| Crystal | Space group | Theory | Result |
|---|---|---|---|
| Co1 Ga1 Zr1 | P-62m | DFT (r2SCAN) | ωp 2.22 eV; r.m.s. Fermi speed 2.53 ×10⁵ m/s; ρ·λ 28.5 ×10⁻¹⁶ Ω m²; minimum unscreened plasma frequency 1.08 eV; largest principal plasma frequency 3.52 eV; figure of merit ρλ along the optimal transport axis 12.5 ×10⁻¹⁶ Ω m² |
| Ge2 Ni8 Sb1 | C2/m | DFT (r2SCAN) | hyperbolic bandwidth 0.00 eV; ⟨ε2^inter⟩ (800–2500 nm) 36 |
| In3 Pt2 Sc1 Ti2 | Amm2 | DFT (r2SCAN) | volume per atom 18.8 Å3/atom |
| Cs1 Hg1 S2 Tl1 | P2/c | r²SCAN+rVV10 shifted to the HSE06 gap | calculated absorption threshold measured from the band-gap energy 0.38 eV; direct absorption onset at α = 10 μm⁻¹ 2.97 eV; direct optical absorption coefficient α at λ = 589 nm 0.22 per μm; photovoltaic efficiency limit of a 0.5 μm film from direct optical transitions 14.1 % |
| Cr1 N1 O5 Ta2 | P1 | r²SCAN+U | volume per atom 11.2 Å3/atom |
| Br6 Nd4 S3 | C2/c | r²SCAN+rVV10 | formation enthalpy -2.28 eV per atom |
| In1 Rh1 Sm1 | P-62m | DFT (r2SCAN) | 5p-projected electron count per In site in the occupied bands 2.0; In 5p-band center vs. EF (occupied states) -2.47 eV |
| Fr2AgAlCl6 | Fm-3m | r²SCAN+rVV10 | volume per atom 26.7 Å3/atom |